DFT results

At the PET-OMAD-S (machine-learned potential) level, tetragonal Sc5PSe4 [#87] shows a shear modulus (VRH average) of 47.66 GPa, a Young's modulus (Voigt–Reuss–Hill average) of 121.2 GPa, an elastic stiffness coefficient c11 of 185.0 GPa, an elastic stiffness coefficient c12 of 47.80 GPa, an elastic stiffness coefficient c13 of 26.30 GPa and an elastic stiffness coefficient c33 of 226.4 GPa.
According to SevenNet-0 (machine-learned potential), tetragonal MoWPt6Cu4 [#139] has a shear modulus (VRH average) of 54.59 GPa, a Young's modulus (Voigt–Reuss–Hill average) of 151.8 GPa, an ω_max(Γ) of the simulation cell of 192.8 cm^-1, an alloy formation enthalpy from the P4/mmm parent compounds MoPt3Cu2 and WPt3Cu2 of 4.945 meV/atom, a Poisson's ratio (Voigt–Reuss–Hill average) of 0.390 and a polycrystalline P-wave velocity of 4.313 km s⁻¹.
At the r²SCAN level, monoclinic Ba4GeTeIBr [#10] shows a shear modulus (VRH average) of 13.38 GPa, a Young's modulus (Voigt–Reuss–Hill average) of 33.48 GPa, an alloy formation enthalpy from the P2/m parent compounds Ba4GeTeI2 and Ba4GeTeBr2 of -7.134 meV/atom, a Poisson's ratio (Voigt–Reuss–Hill average) of 0.251, a polycrystalline P-wave velocity of 2.951 km s⁻¹ and a polycrystalline shear wave velocity of 1.700 km s⁻¹.
At the PET-OMat-S (machine-learned potential) level, orthorhombic Nb3CN2 [#71] shows a shear modulus (VRH average) of 144.0 GPa, a Young's modulus (Voigt–Reuss–Hill average) of 368.2 GPa, a Poisson's ratio (Voigt–Reuss–Hill average) of 0.279, a polycrystalline P-wave velocity of 7.742 km s⁻¹, a polycrystalline shear wave velocity of 4.288 km s⁻¹ and a Debye characteristic temperature from elastic data of 634.4 K.
According to MACE-MPA-0 (machine-learned potential), orthorhombic FeNi2 [#63] has a shear modulus (VRH average) of 88.94 GPa, a Young's modulus (Voigt–Reuss–Hill average) of 231.2 GPa, a Poisson's ratio (Voigt–Reuss–Hill average) of 0.300, a polycrystalline P-wave velocity of 6.056 km s⁻¹, a polycrystalline shear wave velocity of 3.238 km s⁻¹ and a Debye characteristic temperature from elastic data of 479.8 K.
According to EAM (force field), FeCoPt6 [Fm-3m] has a shear modulus (VRH average) of 79.21 GPa, a Young's modulus (Voigt–Reuss–Hill average) of 217.1 GPa, an elastic stiffness coefficient c11 of 349.9 GPa, an elastic stiffness coefficient c12 of 242.8 GPa, an elastic stiffness coefficient c44 of 103.0 GPa and a Poisson's ratio (Voigt–Reuss–Hill average) of 0.370.
According to PET-OMat-S (machine-learned potential), Ba2SiTeS3 [Cc] has a shear modulus (VRH average) of 13.83 GPa, a Young's modulus (Voigt–Reuss–Hill average) of 35.57 GPa, an ω_max(Γ) of the simulation cell of 510.1 cm^-1, an alloy formation enthalpy from the Ama2 parent compounds Ba2SiS4 and Ba2SiTe4 of -8.210 meV/atom, a Poisson's ratio (Voigt–Reuss–Hill average) of 0.286 and a polycrystalline P-wave velocity of 3.399 km s⁻¹.
According to SevenNet-0 (machine-learned potential), hexagonal La3IrNi2Zn3 [#189] has a shear modulus (VRH average) of 18.30 GPa, a Young's modulus (Voigt–Reuss–Hill average) of 50.95 GPa, an elastic stiffness coefficient c11 of 93.05 GPa, an elastic stiffness coefficient c12 of 62.15 GPa, an elastic stiffness coefficient c13 of 74.11 GPa and an elastic stiffness coefficient c33 of 114.9 GPa.
According to SevenNet-l3i5 (machine-learned potential), rhombohedral LaYSbBi [#160] has a shear modulus (VRH average) of 23.43 GPa, a Young's modulus (Voigt–Reuss–Hill average) of 61.12 GPa, an elastic stiffness coefficient c11 of 83.26 GPa, an elastic stiffness coefficient c12 of 29.83 GPa, an elastic stiffness coefficient c13 of 43.44 GPa and an elastic stiffness coefficient c33 of 68.08 GPa.
At the GGA-PBEsol level, Hg2ZnCdS4 [Cm] shows a shear modulus (VRH average) of 19.31 GPa, a Young's modulus (Voigt–Reuss–Hill average) of 52.65 GPa, a Poisson's ratio (Voigt–Reuss–Hill average) of 0.363, a polycrystalline P-wave velocity of 3.801 km s⁻¹, a polycrystalline shear wave velocity of 1.762 km s⁻¹ and a Debye characteristic temperature from elastic data of 206.0 K.
At the PET-MAD-S 1.6 (machine-learned potential) level, Sc3TaNb2C6 [C2/m] shows a shear modulus (VRH average) of 160.7 GPa, a Young's modulus (Voigt–Reuss–Hill average) of 385.0 GPa, a Poisson's ratio (Voigt–Reuss–Hill average) of 0.198, a polycrystalline P-wave velocity of 7.978 km s⁻¹, a polycrystalline shear wave velocity of 4.896 km s⁻¹ and a Debye characteristic temperature from elastic data of 705.8 K.
According to rigid-ion Morse (force field), rhombohedral BaTiO3 (remark: doubtful) has a shear modulus (VRH average) of 88.02 GPa, a Young's modulus (Voigt–Reuss–Hill average) of 223.7 GPa, an elastic stiffness coefficient c11 of 227.3 GPa, an elastic stiffness coefficient c12 of 130.5 GPa, an elastic stiffness coefficient c44 of 131.2 GPa and a Poisson's ratio (Voigt–Reuss–Hill average) of 0.271. When BaTiO3 (P4mm) is measured, the shear modulus is 37 GPa (298 K), the Young's modulus is 110 GPa and the Poisson's ratio is 0.3 (ceramic, approximate value).
According to SevenNet-0 (machine-learned potential), monoclinic BiAl3O6 [#5] has a shear modulus (VRH average) of 33.13 GPa, a Young's modulus (Voigt–Reuss–Hill average) of 85.66 GPa, an ω_max(Γ) of the simulation cell of 867.9 cm^-1, a Poisson's ratio (Voigt–Reuss–Hill average) of 0.293, a polycrystalline P-wave velocity of 5.002 km s⁻¹ and a polycrystalline shear wave velocity of 2.708 km s⁻¹.
According to PET-MAD-S 1.6+D3(BJ) (machine-learned potential), triclinic AlBiV2O8 [#2] has a shear modulus (VRH average) of 45.11 GPa, a Young's modulus (Voigt–Reuss–Hill average) of 116.4 GPa, an ω_max(Γ) of the simulation cell of 923.4 cm^-1, a Poisson's ratio (Voigt–Reuss–Hill average) of 0.290, a polycrystalline P-wave velocity of 5.139 km s⁻¹ and a polycrystalline shear wave velocity of 2.796 km s⁻¹.
According to PET-OMat-S (machine-learned potential), tetragonal TiNi2Al5 [#139] has a shear modulus (VRH average) of 84.05 GPa, a Young's modulus (Voigt–Reuss–Hill average) of 205.7 GPa, an elastic stiffness coefficient c11 of 239.4 GPa, an elastic stiffness coefficient c12 of 57.13 GPa, an elastic stiffness coefficient c13 of 76.74 GPa and an elastic stiffness coefficient c33 of 216.1 GPa.
At the PET-OMAD-S (machine-learned potential) level, rhombohedral Cd2Zn3STe4 [#160] shows a shear modulus (VRH average) of 16.16 GPa, a Young's modulus (Voigt–Reuss–Hill average) of 43.42 GPa, an elastic stiffness coefficient c11 of 68.28 GPa, an elastic stiffness coefficient c12 of 32.28 GPa, an elastic stiffness coefficient c13 of 31.80 GPa and an elastic stiffness coefficient c33 of 90.91 GPa.